rutile GeO2 (P4_2/mnm) by DFT-PBEsol -> hole mass (harmonic mean over directions) 1.274 m_e